Computed values

LDA gives the (100) surface of tetragonal U2Co2In in P4/mbm, No. 127 (3.7 Å thick film) a calculated band gap of 0.0 eV.
r²SCAN gives the neutral point defect O_i in rhombohedral CoPdO3 in R-3, No. 148 (40 atoms per supercell, pure elements as reference) a defect formation energy of 2.5 eV.
HSE12 gives the (11-20) surface of rhombohedral KAcSeTe in R3m, No. 160 (9.3 Å thick film) an electron affinity of 2.0 eV.
r²SCANh predicts that the point defect Si_As (site 3 of 5) in monoclinic In3Al3PAs5 in Pm, No. 6 (1 of 10 replaced) has a calculated gap between filled and empty levels of 0.000 eV.